Computed values

Formula & Case & Method & Remark & Quadrupole coupling C_Q of ¹⁷O [MHz] \\
\hline
amorphous InGaZnO4 of low density (5.24 g/cm³) & O atom (bonded to 1 In, 1 Ga and 1 Zn; 2.63 Å from the defect) at interstitial H (charge -1; as H on metal; nearest metals Zn at 1.6 Å, Zn at 1.7 Å, Ga at 3.0 Å, In at 3.1 Å and Zn at 3.1 Å) & HSE06 on r2SCAN geometries & such values missed their lab check; a learned potential made the glass; usually not the lowest form at this charge; includes a lasting rearrangement of the glass & 5.33 \\